DFT results

* zinc blende SiC, Be_Si, charge state -2, free-carrier scattering neglected, defect concentration 1 × 10²⁰ cm⁻³: PBEsol (partly with r²SCAN force constants) + T-matrix and Boltzmann transport (remark: the same calculation in r2SCAN missed its lab check on dopants that give free carriers; the defect's scattering is probably a little low; the change in the bonds probably reaches beyond the atoms calculated) mean inverse phonon lifetime at 2 THz from defect-induced force-constant changes alone 0.028 ns⁻¹, mean inverse phonon lifetime at 3 THz from defect-induced force-constant changes alone 0.16 ns⁻¹, mean inverse phonon lifetime at 4 THz from defect-induced force-constant changes alone 0.64 ns⁻¹, mean inverse phonon lifetime at 6 THz from defect-induced force-constant changes alone 6.4 ns⁻¹, mean inverse phonon lifetime at 8 THz from defect-induced force-constant changes alone 54 ns⁻¹, mean inverse phonon lifetime at 12 THz from defect-induced force-constant changes alone 88 ns⁻¹
* argutite (GeO₂), N_O, charge 0, 1 unpaired e⁻, defect conc. 1E20/cm³: HSE06 (partly with r²SCAN force constants) + T-matrix and Boltzmann transport (remark: the same calculation in r2SCAN missed its lab check; leaves out scattering by the defect's spin or reorientation) mean inverse phonon lifetime at 1.5 THz from defect-induced force-constant changes alone 0.026 ns⁻¹, mean inverse phonon lifetime at 2 THz from defect-induced force-constant changes alone 0.084 ns⁻¹, mean inverse phonon lifetime at 3 THz from defect-induced force-constant changes alone 0.49 ns⁻¹, mean inverse phonon lifetime at 4 THz from defect-induced force-constant changes alone 2.8 ns⁻¹, mean inverse phonon lifetime at 6 THz from defect-induced force-constant changes alone 11 ns⁻¹, mean inverse phonon lifetime at 8 THz from defect-induced force-constant changes alone 6.3 ns⁻¹